First-principles data

| crystal | symmetry | system | theory | remark | result |
|---|---|---|---|---|---|
| diamond cubic Si | Fd-3m | Al on Si's site next to Ga on Si's site, charge -1, spin 1/2, about C3v symmetry, nucleus: Al with 3 Si at 2.41 Å and 1 Ga at 2.60 Å, part of the defect, 2.6 Å from the atom with the most spin | DD-PBE0 on HSE06 geometries | - | ²⁷Al quadrupolar coupling constant 11.0 MHz; local spin population from Voronoi analysis 0.233 electrons |
| cubic nickel monoaluminide | Pm-3m, #221 | [100] tensile test at a constant confining pressure of 4 GPa, other stresses relaxed, stress and strain measured from the hydrostatically compressed state | r2SCAN meta-GGA | past the first instability in r2SCAN | stiffness of the softest long-wavelength acoustic mode at a tensile strain of 40% -7.0 GPa; stiffness of the softest long-wavelength acoustic mode at a tensile strain of 42.5% -12.2 GPa; stiffness of the softest long-wavelength acoustic mode at a tensile strain of 47.5% -26.9 GPa; stiffness of the softest long-wavelength acoustic mode at a tensile strain of 55% -49.8 GPa |